Computed values

Task: estimate the PBEsol result for AlSb [No. 216] (in shear on (111) along [1-10], other stresses relaxed) (remark: the same calculation in r2SCAN missed its lab check).
Answer: τ_ideal (true shear stress, first peak) 3.79 GPa

Task: estimate the PBEsol on r²SCAN geometries result for Fe diffusing by the vacancy mechanism in ZrSi2 [No. 63] (on Zr's site, paired with a vacancy of Zr, axes c < a < b, rich limits set by the pure elements or spontaneous vacancies, ignoring other compounds) (remark: the same calculation in r2SCAN missed its lab check; may not be converged with the cell's size; diffusion in real samples may be far faster).
Answer: Q with thermal equilibrium vacancies (Zr-rich limit) 6.54 eV and Q with thermal equilibrium vacancies (Si-rich limit) 4.26 eV

Task: estimate the LAK on r²SCAN geometries result for an In atom (bonded to 5 O; 3.71 Å from the defect) at an O vacancy (charge +2; the missing O was bonded to 1 In and 2 Ga; nearest metals Ga at 2.1 Å, Ga at 2.2 Å, In at 2.3 Å, Ga at 3.2 Å and In at 3.5 Å) in amorphous In-Ga oxide (In:Ga = 2:1) (remark: such values missed their lab check, which had only other elements; a learned potential made the glass).
Answer: C_Q (e²qQ/h) of ¹¹⁵In -178 MHz

Q: What does LC-ωPBE-D3(BJ)/SMD//B3LYP-D4 give for cleavage of the Si–O bond in Si(CH3)(OH)2-OSiH3, a molecular model of low-k organosilicate glass, by aqueous HF (6 further explicit waters, etchant at 1 mol/L, associative path) (remark: this method missed its lab check)?
A: The Gibbs free energy of association of the separated reactants into the reactant complex at 25 °C is 22.8 kJ mol⁻¹, the ΔG of TS1 for Si-F bond formation at 25 °C with respect to the separate reactants is 65.2 kJ mol⁻¹, the free energy of the adduct intermediate relative to the isolated reactants at 25 °C is 53.6 kJ mol⁻¹, the ΔG(TS2, Si–O cleavage + H transfer) vs. separated reactants at 25 °C is 62.9 kJ mol⁻¹ and the G(product complex) − G(separated reactants) at 25 °C is 20.1 kJ mol⁻¹.

Q: What does r²SCAN molecular dynamics give for one impact of a neutral 25 eV O atom on bare TiN(100) (incident along the normal, aimed at a point 0.1 Å from the highest Ti atom, on a line that passes 0.10 Å from Ti 0.2 Å below the top and 0.10 Å from N 2.2 Å below the top, slab at 0 K, depths below the host's highest atom, negative above it) (remark: the pseudopotentials make the closest collision's repulsion too high; one trajectory, not a mean)?
A: The E_kin,proj(t = 23.7 fs) is 11.07 eV.

Task: estimate the r²SCAN ΔSCF result for an oxygen–hafnium divacancy in hafnon (HfSiO4) (charge 0, atom: O with 1 O at 1.49 Å and 1 Si at 1.70 Å, 1.9 Å from the defect) (remark: such values missed their lab check; less sure, as charge may have moved towards the hole).
Answer: binding-energy shift of the O 1s photoemission peak from its position in the defect-free material 1.77 eV and final-state contribution to the O 1s core-level shift relative to the perfect crystal -0.24 eV

Task: estimate the r²SCAN+rVV10 result for one Si atom on free-standing graphene with a divacancy (remark: r2SCAN+rVV10 missed the one such barrier measured).
Answer: relative energy of the penetration transition state, pristine-sheet adatom reference -2.02 eV

Q: What does PBE0-D3(BJ)//ωB97X-D3(BJ) give for the protonolysis reaction Hf(CH3O)4(g) + CH3SH(g) → Hf(CH3O)3(CH3S)(g) + CH3OH(g) (remark: the same calculation in ωB97M-V missed its lab check on activation energies; the saddle lies below the separated products)?
A: The enthalpic barrier at 298 K from infinitely separated reactants along the singlet reaction path is 4.5 kJ mol⁻¹.

Q: What does r²SCAN+rVV10//rev-vdW-DF2 give for the dissociation of adsorbed SiCl2N(CH3)2 to adsorbed N(CH3)2 and SiCl2 on Si-terminated HfSi(210) (lattice constants b < c < a) (remark: the same calculation in rev-vdW-DF2 missed its lab check)?
A: The intrinsic activation energy of the surface step, from the adsorbed reactant is 0.86 eV.

Task: estimate the rev-vdW-DF2 result for the reaction RhCl(PF3)2* + B* → Rh(PF3)2* + BCl* on Rh(211) precovered with 11.2 B per nm² (1.78 nm² cell).
Answer: TS Rh···Cl distance (bond cleavage) 2.78 Å, d(Cl–B) at the transition state for the incipient bond 2.54 Å, absolute value of the transition-state imaginary frequency, frozen slab 119 cm-1, total net Bader charge of the adsorbed species in the TS geometry -0.20 e and ZPE correction to the forward barrier -0.04 eV

Q: What does r²SCAN on HSE06 geometries give for a Si dopant on a Hf site neighboring a Si dopant on a Hf site in monoclinic HfO2 (charge +1, spin 1/2, about C1 symmetry, nucleus: O with 3 Hf at 2.02 to 2.17 Å, 4.8 Å from the atom with the most spin)?
A: The net spin within the atom's Voronoi cell is 0.026 electrons.

Q: What does ωB97M-V/SMD//B3LYP-D4 with no outer waters give for [Mg(C4H5O6)(H2O)5]+ in water (octahedral, singlet, ligand bound by 1 carboxyl O, protonated at alcohol O ×2 and carboxyl O; ligand, in any protonation state: L-tartrate)?
A: The HOMO energy is -10.356 eV, the LUMO energy (may be a diffuse state) is 0.447 eV, the implicit solvation energy is -377.5 kJ mol⁻¹ and the electric dipole moment with respect to the center of mass is 21.65 D.